Compound & Space group & System & Method & Result \\
\hline
alpha-niobium dioxide & - & element: Li & r²SCAN & gravimetric capacity when filled with Li 53 mAh/g \\
Al10Co3Fe7 & P2/m, #10 & double counting: fixed, bands: r2scan, kelvin: 600 & r²SCAN+DMFT at 600 K with a fixed double counting, paramagnetic & DMFT bandgap E_g in the PM phase 0.0 eV \\